DFT results

| Compound | Space group | Case | Functional | Average volume per atom [Å3/atom] |
|---|---|---|---|---|
| AlNbO4 | Cmmm | - | HSE06 | 10.2 |
| orthorhombic MoW5 | Cmmm | - | HISS | 15.7 |
| monoclinic Ag2Ga2S3Te | C2 | -1.5% equibiaxial strain in (010) | PBEsol | 22.7 |
| rhombohedral HgMg4Te5 | R3m | - | HSE06 | 34.1 |
| Co2NiSi3P6 | C2 | at 4 GPa | MACE-MPA-0 (machine-learned potential) | 15.7 |
| tetragonal Cu2I4Zn | P-42m | - | revTPSS | 30.5 |
| zinc-blende MgSe | - | +1% equibiaxial strain in (110) | LDA | 25.5 |
| orthorhombic Mo2RuTi | Immm | - | PBEsol | 14.8 |